First-principles data

Task: estimate the transition-state theory on ωB97M-V//r2SCAN+rVV10 result for the reaction H* + H* → H2(g) (recombinative desorption) at the two atoms of one dimer (Ge-H and Ge-H) on otherwise Cl-covered Si(001)-2×1 (2.36 nm² cell) (remark: r2SCAN+rVV10 missed its lab check on barriers).
Answer: log10(k/s⁻¹) at 400 °C -5.2, log10(k/s⁻¹) at 600 °C -0.8, log10(k/s⁻¹) at 800 °C 1.9 and log10(k/s⁻¹) at 1000 °C 3.8

Task: estimate the transition-state theory on RPBE//r2SCAN+rVV10 result for the reaction O-SiH3* + H2O2 → O-SiH2(OOH)* + H2 (co-reactant's ligand exchange; following O-H* + SiH3(NiPr2) → O-SiH3* + HNiPr2; the grafted Si is bonded to one O of the surface) on α-cristobalite SiO2(101) with 4.9 single silanols per nm² (1.63 nm² cell) (remark: r2SCAN+rVV10 missed its lab check on barriers; a lower path may exist).
Answer: log10 k_ads→TS (k in s⁻¹) at 300 °C -0.7 and log10 k_ads→TS (k in s⁻¹) at 400 °C 1.0

Q: What does transition-state theory on HSE06-D3(BJ)//r2SCAN+rVV10 with a ωB97M-V cluster correction give for the reaction SiHCl3(g) → SiHCl2* + Cl* (dissociative adsorption) at two bonded surface atoms (bare Si and bare Si) on Si(110) surface with its remaining dangling bonds terminated by H (surface cell area 1.25 nm²) (remark: r2SCAN+rVV10 missed its lab check on barriers)?
A: The log10 k_ads→TS (k in s⁻¹) at 800 °C is 10.7 and the log10 k_ads→TS (k in s⁻¹) at 1000 °C is 10.8.